Calculated properties

Ag2InGaTe4 (I-4) by r2SCAN's bands fitted to HSE06's (with spin-orbit coupling) → bandgap of the input band structure (HSE06 with SOC) 0.89 eV
Zr6N2H (No. 58) by r2SCAN meta-GGA → rigidity modulus 76 GPa, modulus of elasticity in tension 194 GPa
NaAl2Ge2 (No. 194) by r2SCAN meta-GGA → volume per atom 21.6 Å3/atom
CaNiIn4 (No. 63) by r2SCAN+rVV10 → net magnetization 0.00 Bohr magnetons per atom
CdAl12O19 (P63/mmc) by G₀W₀@r2SCAN → calculated difference between the direct and fundamental G0W0 band gaps without excitonic effects 0.00 eV
Y5HfN5 (No. 12) by r2SCAN meta-GGA → heat of formation -1.73 eV per atom
InAlSe3 (No. 169) by r2SCAN+rVV10 with independent particles and HSE06's gap, at 589 nm → birefringence Δn at 589 nm for a photon energy below the direct gap 0.029, refractive index at 589 nm (for photon energies below the direct gap) 2.71
CdAlBiTe (No. 29) by r2SCAN meta-GGA → volume per atom 33.5 Å3/atom